DFT results

AgAlTeSe (space group I2₁2₁2₁, #24); r2SCAN+rVV10; volume 27.2 Å³/atom
potassium copper zinc telluride (KCuZnTe₂) (space group I4̄m2, #119); an optimally tuned hybrid (PBE-based, with a spin-orbit correction); theoretical excess of the least direct gap over the band gap, by the optimally tuned hybrid 0.07 eV
Bi2ZrO5 (space group Pnma), Co on Zr's site; the study of a defect (r2SCAN, against HSE06's band edges); defect's formation energy in mid-gap, under the growth that favours it 0.75 eV
Cu8Ge (space group I4/mmm), (301) surface; PBEsol; work function 4.93 eV
V2Mo2O11 (space group R-3m); r2SCAN; volume 14.0 Å³/atom
nickel hafnium antimonide (Ni₂HfSb) (space group P6₃/mmc, #194), (101̄2) slab; PET-MAD, on structures that it relaxed and DFT didn't (remark: on (10−12), with the saddle 0.29 eV below the gas); barrier to splitting gaseous H2 by a learned potential, which relaxed the structures 0.00 eV
Ta24W7Ga (space group Fm-3m); r2SCAN; energy of formation -0.04 eV/atom
Mg₈Zn₃GeTe₁₂ (space group P1, #1); r2SCAN+rVV10; density 4.27 g/cm³; energy above competing phases 51 meV/atom; cohesive energy 3.01 eV/atom
BSe (space group R-3m); r2SCAN, without spin-orbit coupling, over all directions; mean electron mass 0.37 m_e
La5Sb4S (space group I4/m), (001) surface; r2SCAN+rVV10; surface energy 0.67 J/m2
KNaBi₂Ti₄O₁₂(011) (space group Amm2, #38); r2SCAN; surface energy 0.97 J/m2
hafnium arsenide (HfAs) (space group Cmcm, #63), (170) slab; r2SCAN; work function 4.23 eV
distrontium iridium tetroxide (Sr₂IrO₄) (space group I4/mmm, #139), neutral missing oxygen atom; r2SCAN; change of the net moment by a vacancy 0.92 μB
platinum monoxide (PtO) (space group P4₂/mmc, #131), (101) slab; r2SCAN; work function 5.56 eV
Sc16Ge7BSe32 (space group P-43m), (100) surface; r2SCAN; surface energy 0.31 J/m2
CaCu₂Ga₂ intermetallic (space group I4/mmm, #139); r2SCAN; volume 17.4 Å³/atom